Simulation summary

formula & symmetry & case & method & remark & result \\
\hline
bare m-HfO2(001) surface & - & S atom (bonded to H and C, and to Hf of the surface; donating an H bond to O) of intact adsorbed EtSH, at a coverage of 0.95/nm² & PBEsol ΔSCF on r2SCAN+rVV10 geometries & not checked against measurements; the surface is metastable, as it has a lower form; at best metastable, as a reacted form is lower & S 2p3/2 binding energy shift vs. S bound to H and C in gaseous EtSH -0.13 eV \\
a-Si3N4 with 4.3 NH2/nm² and 4.3 NH/nm² & - & tricarbonyl(2,3-dimethylbutadiene)ruthenium adsorbed on a full inhibitor layer of acetylacetone (enol) (bound by Hacac + NH2* → C5H7O2* + NH3; 3.4 per nm²), 1.16 nm² of surface per supercell & transition-state theory on optB88-vdW//r2SCAN+rVV10 & not checked against measurements; one patch of a glass that a learned potential made; the slab has a lower form; with estimated vibrations & base-10 logarithm of the rate constant for desorption of the intact molecule in s⁻¹ at 150 °C 10.6; base-10 logarithm of the rate constant for desorption of the intact molecule in s⁻¹ at 250 °C 12.1; base-10 logarithm of the rate constant for desorption of the intact molecule in s⁻¹ at 350 °C 13.1 \\
YAG (yttrium aluminum garnet) & Ia-3d & arsenic-on-aluminum substitution, Wyckoff 16a site, 6-fold coordinated by O, mean neighbour distance 1.92 Å & r2SCAN & - & QTAIM charge of the As atom with the defect in the +2 charge state 2.95 e; QTAIM charge of the As atom with the defect in the 0 charge state 1.78 e \\
wet-chemical oxidation by aqueous HO2⁻ of the Si-Si bond of Si(OH)2-Si on a Si(100)-like edge of a 10-atom Si cage cluster passivated with H & - & extra explicit H2O: 3, etchant: 1 mol/L, reaction type: multistep oxidation & ωB97M-V/SMD//B3LYP-D4 & this method missed its lab check & G_rel of the reactant complex (RC) at 25 °C, with the infinitely separated reactants set to zero -17.8 kJ mol⁻¹; relative Gibbs energy of TS1 (Si-O formation, 25 °C, separated reactants taken as zero) 15.0 kJ mol⁻¹; ΔG(INT) vs. separated reactants (adduct, 25 °C) -4.5 kJ mol⁻¹; free energy of the second transition state (Si–O bond forming, Si–Si and O–O bonds breaking, hydrogen transfer) with respect to the isolated reactants at 25 °C 6.9 kJ mol⁻¹; Gibbs free energy of the product complex relative to the separated reactants at 25 °C -535.2 kJ mol⁻¹ \\
dinickel silicide (Ni2Si) & Pnma & (110) surface, outer planes as cut: Ni/Si/Si/Ni at depths of 0.0/0.1/0.4/0.5 Å, axes: 5.0 × 3.7 × 7.0 Å & r2SCAN+rVV10//rev-vdW-DF2 & not checked against measurements & γ_surf (at mid-range chemical potentials) 2.56 J/m² \\
one Pt atom on free-standing pristine graphene sheet under 6% biaxial tension & - & - & r2SCAN+rVV10 & not checked against measurements & permeation barrier across the sheet, referenced to the landing site 4.65 eV \\
tetragonal (P42/nmc) ZrO2 with Bi on 12.5% of the cation sites and compensating vacancies on 3.12% of the O sites & - & stress-free, one quasi-random Zr28Bi4O62 cell & r2SCAN+rVV10 & - & Bader charge of Bi (average) 1.98 e; Bader charge of Zr (average) 2.69 e; Bader charge of O (average) -1.34 e \\
gaseous SnMe3(OiPr) & - & name: isopropoxotrimethyltin & PBE0-D3(BJ)//ωB97X-D3(BJ) & not checked against measurements & ionisation energy (vertical) 8.63 eV; adiabatic ionisation energy 8.20 eV \\
surface reaction CH3CH(a) → CH3(a) + CH(a) over Si-terminated IrSi(011) (axes b < a < c) & - & - & RPBE//rev-vdW-DF2 & not checked against measurements & reaction energy for separately adsorbed reactants and products 0.35 eV \\
amorphous InGaO_x (In/Ga = 3/1) & - & O atom (bonded to 3 In at 2.10 to 2.27 Å), quenched sample no. 1, free of defects & LAK on r2SCAN geometries & such values missed their lab check; a learned potential made the glass & NQCC C_Q for ¹⁷O 4.62 MHz \\
tungsten aluminium boride MAB phase & - & relaxed using the r2SCAN functional, c the shortest axis and b the longest & r2SCAN+SOC + Boltzmann transport with a constant mean free path & not checked against measurements & Δρ_⊥/ρ_0 (orbital, averaged over three axes, Bλ = 100 T·nm) 2.3 %; Δρ_⊥/ρ_0 (orbital, averaged over three axes, Bλ = 1000 T·nm) 68 %; three-axis-averaged longitudinal orbital magnetoresistance at Bλ = 100 T·nm 1.1 %; three-axis-averaged longitudinal orbital magnetoresistance at Bλ = 1000 T·nm 21 % \\
N on O's site in amorphous In-Ga-Zn oxide (In:Ga:Zn = 5:1:3) & - & at an O site originally bonded to Zn at 1.91 Å, Zn at 1.98 Å, In at 2.16 Å, In at 2.23 Å & DD-PBE0 & a learned potential made the glass; not checked against measurements, and a related check on crystals missed; one site in one model & (-/+) CTL below the CBM 1.15 eV; (-/+) CTL above the VBM 1.64 eV \\